First-principles data

Task: estimate the r2SCAN result for Fe12Th (space group I4/mmm).
Answer: mass density 8.55 g cm⁻³, decomposition energy (negative if stable) 21 meV atom⁻¹, cohesive energy Ec 4.74 eV atom⁻¹ and electronic density of states at the Fermi level N(EF) 0.52 per eV per atom

Q: What does r2SCAN give for ZrAg2F8 (space group I422)?
A: The mass density is 4.79 g cm⁻³, the decomposition energy (negative if stable) is 55 meV atom⁻¹ and the cohesive energy Ec is 4.19 eV atom⁻¹.

Task: estimate the r2SCAN result for Ti2Sc2O5Se2 (space group I4/mmm).
Answer: mass density 4.14 g cm⁻³, decomposition energy (negative if stable) 72 meV atom⁻¹ and cohesive energy Ec 6.27 eV atom⁻¹

Q: What does r2SCAN+rVV10 give for B3Se4S (space group P2_1/c)?
A: The mass density is 3.36 g cm⁻³, the decomposition energy (negative if stable) is 42 meV atom⁻¹ and the cohesive energy Ec is 4.31 eV atom⁻¹.